When MgCaSbCl (R-3m) (on the lattice of CaMgAsCl) is calculated with rVV10 (remark: without LO-TO splitting), the top zone-centre optical mode is 287 cm-1.

We ran AM05 on VTa2Si2Ge (Cmmm) and found that its DOS within ~0.2 eV of EF is 0.534 states/eV per atom.

Experiment gives Bi2GeO5 (orthorhombic, Cmc21) an optical gap of 3.35 eV (powder, nanostructure, from absorption edge near 370 nm, nanosheet microflowers, UV-vis diffuse reflectance). We ran HISS on Bi2GeO5 (Cmc21) (+1% biaxial strain in the (001) plane) and found that its calculated Eg is 4.41 eV.

We ran HSE06 on ZnSnS2 (P3m1) (remark: without LO-TO splitting) and found that its top zone-centre optical mode is 317 cm-1.

We ran MACE-MPA-0 (machine-learned potential) on Sn2AuNi2 (P3m1) and found that its ΔEf is -0.21 eV/atom.

We ran r²SCAN+D3(BJ)-ATM+SOC on PdNb (P4/mmm) and found that its calculated Eg is 0.00 eV.

When Cs6OTe2 (Fm-3m) is calculated with r²SCAN+D3(BJ)-ATM, the calculated minimum direct band gap is 2.204 eV.

When ZnNb2Hf2 (I4/mmm) is calculated with HISS, the DOS within ~0.2 eV of EF is 0.843 states/eV per atom.

We ran SevenNet-0 (machine-learned potential) on ZrAuZn (Amm2) and found that its max. Γ phonon freq. (computed cell) is 195.9 cm-1.

We ran r2SCAN on Al3Ru (P-3m1) (remark: doubtful) and found that its mean Fermi speed is 5.938 10⁵ m/s.

We ran r²SCAN+D4 on Hg2Zn3S4Se (R3m) and found that its atomic volume is 22.3 Å³ per atom.

When Y3LiCu2 (P4/mmm) is calculated with PBEsol, the ΔEf is -0.11 eV/atom.

We ran PET-MAD-S 1.6 (machine-learned potential) on Sc3In2N5 (C2/m) and found that its G_VRH is 122.8 GPa, its polycrystalline Young's modulus (Hill) is 305.2 GPa, its Poisson's ratio νH in the Hill approximation is 0.243, its longitudinal wave velocity of the polycrystalline aggregate is 7.697 km/s, its transverse sound velocity vt of the polycrystalline aggregate is 4.484 km/s and its Debye characteristic temperature from elastic data is 650.2 K.

We ran HSEsol on D022 Ni3V (remark: without LO-TO splitting) and found that its top zone-centre optical mode is 296 cm-1.

When ordered Mg0.2Cd0.8Te0.6S0.4 (Cm) is calculated with r²SCAN+D3(BJ) (remark: doubtful), the one-third of the trace of the high-frequency dielectric tensor is 6.264 and the isotropically averaged refractive index n(λ → ∞) is 2.503.

When SnEuSeTe (R-3m) is calculated with PBEsol (remark: without LO-TO splitting), the top zone-centre optical mode is 144 cm-1.

When InAl3AsBi3 (Amm2) is calculated with r2SCAN, the ΔEf is -0.12 eV/atom.

We ran SCAN on GaTlCu2S4 (I-4) (remark: doubtful: the gap is so narrow that the bands may be crossed or inverted) and found that its calculated minimum direct band gap is 0.046 eV.

We ran LDA on In2CdTe2Se2 (C2) and found that its calculated Eg is 0.59 eV.

We ran r2SCAN on tantalum diantimonide (P-1) and found that its lattice parameter a is 3.691 angstrom, its b-axis lattice constant is 5.461 angstrom, its length of lattice vector c is 7.490 angstrom, its volumetric mass density is 10.32 g/cm^3, its ⟨dNN⟩ is 2.859 angstrom and its Sb–neighbour distance averaged over the 5 closest atoms is 2.916 angstrom.

We ran PET-OMat-S (machine-learned potential) on Cu3Au2Ba (P6/mmm) and found that its ΔEf is -0.24 eV/atom.

We ran PBEsol on LiInRuH6 (P312) and found that its calculated minimum direct band gap is 1.900 eV.

We ran r2SCAN on SnZnCdSe4 (I-4) and found that its lattice parameter a is 5.842 angstrom, its length of lattice vector c is 11.28 angstrom, its volumetric mass density is 5.285 g/cm^3 and its ⟨dNN⟩ is 2.510 angstrom.

We ran MACE-MPA-0 (machine-learned potential) on AuNiRu4 (P4/mmm) and found that its atomic volume is 14.2 Å³ per atom.

When Al2PtRh (Cmmm) is calculated with HSE06, the lowest zone-centre optic mode frequency (negative when imaginary) is 26.58 cm-1.

When MgCdZn2S4 (I-42m) (+1.5% uniaxial strain along [110]) is calculated with HSE06, the calculated Eg is 3.18 eV.

We ran LDA on PtB (Cmcm) and found that its DOS within ~0.2 eV of EF is 0.329 states/eV per atom and its mean Fermi speed is 5.913 10⁵ m/s.

We ran MACE-MPA-0 (machine-learned potential) on TaW4Mo (P-3m1) and found that its atomic volume is 16.3 Å³ per atom.

When ordered Ge0.5Si2.5N4 (F-43m) (at 2 GPa) is calculated with PBEsol, the lowest zone-centre optic mode frequency (negative when imaginary) is 284.2 cm-1, the average κL at room temperature is 85.46 W/(m·K) and the average κL at room temperature (isotopically pure) is 91.40 W/(m·K).

When Pb4SeS2Te (Cmmm) is calculated with r2SCAN (remark: doubtful), the effective mass of electrons is 0.18 m₀.

When AlIn3Si2S2 (C2) is calculated with PBEsol, the atomic volume is 25.3 Å³ per atom.

We ran HSE06 on ordered Zn0.5Hg0.5Se0.25Te0.75 (P3m1) and found that its calculated Eg is 0.33 eV.